## gas-phase dissociation Mo(cod)(CO)3 → Mo(cod)(CO)2 + CO, cod: 1,5-cyclooctadiene
B2GP-PLYP-D3(BJ)//ωB97X-D3(BJ) results
remark: not checked against measurements
energy required to break the bond at T = 0 K: 2.04 eV

## the gas-phase dissociation GeCl2Br2 → GeClBr2 + Cl
PBE0-D3(BJ)//ωB97X-D3(BJ) results
remark: not checked against measurements
energy required to break the bond at T = 0 K: 3.62 eV

## gas-phase dissociation Cu(acac)(PF3) → Cu(PF3) + acac, acac: acetylacetonato
PBE0-D3(BJ)//ωB97X-D3(BJ) results
remark: not checked against measurements
energy required to break the bond at T = 0 K: 4.38 eV

## gas-phase dissociation GaEtCl → GaEt + Cl
CCSD(T)//ωB97X-D3(BJ) results
remark: not checked against measurements
energy required to break the bond at T = 0 K: 2.95 eV

## gas-phase dissociation Ir(C5Me5)(C2H4)2 → Ir(C5Me5)(C2H4) + C2H4
PBE0-D3(BJ)//ωB97X-D3(BJ) results
remark: not checked against measurements
energy required to break the bond at T = 0 K: 2.15 eV

## dissociation of BH2Br into BHBr and H in the gas phase
r2SCAN-D4//ωB97X-D3(BJ) results
remark: not checked against measurements
energy required to break the bond at T = 0 K: 4.21 eV

## the gas-phase dissociation BHMeCl → BHMe + Cl
CCSD(T)//ωB97X-D3(BJ) results
remark: not checked against measurements
energy required to break the bond at T = 0 K: 5.32 eV

## removal of PH3 from gaseous ZnCl2(PH3) to leave ZnCl2
ωB97M-V//ωB97X-D3(BJ) results
remark: not checked against measurements
energy required to break the bond at T = 0 K: 0.37 eV

## removal of OH from gaseous SiH(OH)2 to leave SiH(OH)
CCSD(T)//ωB97X-D3(BJ) results
remark: not checked against measurements
energy required to break the bond at T = 0 K: 3.92 eV

## the gas-phase dissociation RhBr(CO)3 → Rh(CO)3 + Br
CCSD(T)//ωB97X-D3(BJ) results
remark: not checked against measurements
energy required to break the bond at T = 0 K: 3.26 eV

## dissociation of Ru(O)H2 into Ru(O)H and H in the gas phase
ωB97M-V//ωB97X-D3(BJ) results
remark: not checked against measurements
energy required to break the bond at T = 0 K: 2.74 eV

## gas-phase dissociation SnHEt → SnH + C2H5
r2SCAN-D4//ωB97X-D3(BJ) results
remark: not checked against measurements
energy required to break the bond at T = 0 K: 1.89 eV

## the gas-phase dissociation Mo(NtBu)2H2 → Mo(NtBu)2H + H
ωB97M-V//ωB97X-D3(BJ) results
remark: not checked against measurements
energy required to break the bond at T = 0 K: 3.05 eV

## the gas-phase dissociation La(OH)2 → La(OH) + OH
B2GP-PLYP-D3(BJ)//ωB97X-D3(BJ) results
remark: not checked against measurements
energy required to break the bond at T = 0 K: 5.17 eV

## the gas-phase dissociation SnF2(NH2) → SnF2 + NH2
B2GP-PLYP-D3(BJ)//ωB97X-D3(BJ) results
remark: not checked against measurements
energy required to break the bond at T = 0 K: 0.96 eV

## dissociation of HO2 into O2 and H in the gas phase, parent molecule: hydroperoxyl radical
PBE0-D3(BJ)//ωB97X-D3(BJ) results
remark: not checked against measurements
energy required to break the bond at T = 0 K: 1.92 eV